First-principles data

Calculations on the Σ29 (423)[11-2] symmetric tilt grain boundary in bcc Nb with RPBE (remark: not checked against measurements) yield a separation energy of 3.34 J/m^2.
Calculations on near-interfacial V_O defect containing 2 added F atoms, a-HfO<sub>2</sub> on a-InGaZn<sub>4</sub>O<sub>7</sub> (0.6 Å from interface 1 on the amorphous InGaZn<sub>4</sub>O<sub>7</sub> side) with DFT-r2SCAN (remark: one site in one model; a nearby site is lower; a lower state of another sort isn't counted; includes a wider rearrangement of the stack; a lower structure may be missing; not checked against measurements) yield a total binding energy with respect to 2 isolated F atoms (positive = stable), Fermi level at the a-InGaZn<sub>4</sub>O<sub>7</sub> valence band edge of 6.67 eV, a binding energy of 2 F relative to free atoms (positive = bound), with the Fermi level at midgap of amorphous InGaZn<sub>4</sub>O<sub>7</sub> of 7.99 eV and an E<sub>b</sub> relative to 2 free F atoms (positive if bound), E<sub>F</sub> at the CBM of a-InGaZn<sub>4</sub>O<sub>7</sub> of 9.31 eV.
Calculations on the first transition state in the aqueous cleavage of the Si-C bond of SiF3-CH3 (a cluster model of a low-k organosilicate) by acid hydrolysis with H3O⁺ (2 further explicit waters, etchant at 1 mol/L, associative path; at this point: Si-O forms) with B3LYP-D4/C-PCM yield a silicon–carbon separation along the bond to the leaving group of 1.833 Å, an absolute value of the imaginary frequency of 112 cm-1, an incipient Si–O bond length of 2.230 Å and an angle of the bond being formed to the leaving-group bond of 84 °.
Calculations on an In atom (bonded to 5 O; 3.51 Å from the defect) at an O vacancy (charge 0; the missing O was bonded to 1 In and 2 Ga; nearest metals Ga at 1.5 Å, Ga at 1.6 Å, In at 2.7 Å, Zn at 3.3 Å and In at 3.5 Å) in a-In–Ga–Zn–O with cation ratio In:Ga:Zn = 1:3:2 with HSE06 on r2SCAN geometries (remark: such values missed their lab check, which had only other elements; a learned potential made the glass) yield a ¹¹⁵In NQCC (C_Q) of -231 MHz.